Calculated properties

[HSE06] ScCuSe2 (P-421m): effective mass of electrons = 0.57 m_0